Formula; Symmetry; Functional; Cell volume per atom [A^3/atom]
Cu16Cd7MnSi8S32; Cm; HSE06; 19.4
BiSbSe₃; No. 160; HSE06+D3; 26.3
CaPd₂Ag; No. 139; r²SCAN; 17.9
PbAs2O6; P-31m; r²SCAN; 12.7